Computed values

| crystal | space group | case | expt. | functional | DFT-RPBE band gap energy Eg [eV] |
|---|---|---|---|---|---|
| Hf2W2SiH5 | P4/nmm, no. 129 | compare: mixture | - | RPBE | 0.00 |
| Na2S | P-62m, no. 189 | compare: structure | - | RPBE | 1.93 |
| K2CaY2Se5 | R3m | compare: mixture | - | RPBE | 1.54 |
| SrP2O6 | C2, no. 5 | compare: structure | SrP2O6 (amorphous): optical gap 6.8 eV (metaphosphate glass, thin sample, edge at 180 nm, VUV transmission edge) | RPBE | 5.26 |
| Hf3Ni3Sb4 | I-43d, no. 220 | compare: mixture | - | RPBE | 0.57 |
| TiMoB4 | P6/mmm | compare: mixture | - | RPBE | 0.00 |
| Li4Fe2Zr2O9 | Cmmm | compare: mixture | - | RPBE | 0.93 |